[DFT-r2SCAN] Mg₆Al₂Si (P-62m, no. 189): density = 2.10 g/cc, cohesive energy per atom = 2.46 eV per atom, N(E_F) = 0.279 per eV per atom
[isotropic Eliashberg theory in PBEsol] MgIn₂Te₃ (Immm, no. 71): superconducting transition temperature from isotropic Eliashberg theory = 0.3 K
[r2SCAN+rVV10] TlSb₂O₃I (R3, no. 146): formation enthalpy = -1.13 eV per atom
[DFT-r2SCAN] LaCo2Ge2 (I4/mmm): largest site-resolved magnetic moment = 1.10 μB, spontaneous magnetization = 0.00 T, magnitude of the spin polarisation of the Fermi-level density of states = 0.0 %, lowest energy among non-FM spin configurations, referenced to FM = -24 meV per magnetic atom
[DFT-r2SCAN] AgCd₂NbF₆ (R-3, no. 148): width of the transparency window above the lowest plasmon = 1.69 eV, bandwidth of hyperbolic dispersion = 3.02 eV, CIE 1976 a,b chroma = 4, lightness in CIE L*a*b* colour space = 84, CIELAB a* = -1, CIE 1976 colour parameter b* = 4
[DFT-r2SCAN] BaBe₂N₂ (I4/mcm, no. 140): density = 4.53 g/cc, energy relative to competing phases = -109 meV per atom, cohesive energy per atom = 4.99 eV per atom
[DFT-r2SCAN] Cs₂PoO₃ (P2₁/c, no. 14): formation enthalpy = -1.44 eV per atom
[DFT-r2SCAN] PbInSeBr (R3m, no. 160): formation enthalpy = -0.68 eV per atom
[DFT-r2SCAN] CaZnAsH (R-3m, no. 166): net magnetization = 0.00 μB per atom
[DFT-r2SCAN] NaDyTi₂O₆ (R3, no. 146) (remark: without LO-TO splitting): highest Γ-point phonon frequency = 825 cm⁻¹
[DFT-r2SCAN] Cs₂Rb₂(N₃)₃Cl (Pn-3, no. 201): shear elastic modulus = 9 GPa, modulus of elasticity = 23 GPa
[DFT-PBEsol] PbBiO₂F (P222₁, no. 17): formation enthalpy = -1.51 eV per atom
[a learned potential, Reuss's bound at 300 K, on a structure that the potential relaxed and DFT didn't] PrPd₂Hg₆Bi (I4/mmm, no. 139): Reuss bulk modulus at room temperature from a machine-learning interatomic potential = 72 GPa
[DFT-r2SCAN] ThRu3C (Pm-3m), (100) surface: E_surf = 2.16 J m⁻²
[PBEsol, fully quasi-harmonic] NiH (Fm-3m): full-QHA α_V/3 at room temperature (PBEsol) = 20.1 ppm/K
[r2SCAN+rVV10] chalcopyrite magnesium germanium arsenide: average volume per atom = 24.4 Å3/atom
[r2SCAN+rVV10] RbAu₃S₂ (P-3m1, no. 164): conduction-band effective mass = 0.38 m₀
[DFT-PBEsol] Zr₆WSb₂ (P-62m, no. 189): average volume per atom = 21.4 Å3/atom
[DFT-r2SCAN] CaAgPb₂O₆ (Cmmm, no. 65): largest site-resolved magnetic moment = 0.31 μB, spontaneous magnetization = 0.00 T, magnitude of the spin polarisation of the Fermi-level density of states = 0.0 %, lowest energy among non-FM spin configurations, referenced to FM = -19.2 meV per magnetic atom
[r2SCAN with spin-orbit coupling] rock-salt thorium monocarbide (Fm-3m, no. 225): band gap calculated with r2SCAN including spin-orbit coupling = 0.00 eV, topologically nontrivial band gap (r2SCAN) = 0.00 eV
[DFT-HSE06] Cd₆PdO₈ (Fm-3m, no. 225): average volume per atom = 13.4 Å3/atom
[DFT-HSE06] ScSeI (Pmmn, no. 59): theoretical smallest direct band-gap energy E_g,dir = 2.34 eV
[DFT-r2SCAN] NbW (Cmme): formation enthalpy = -0.03 eV per atom
[r2SCAN+rVV10] SrTlAs (Pnma, no. 62): net magnetization = 0.00 μB per atom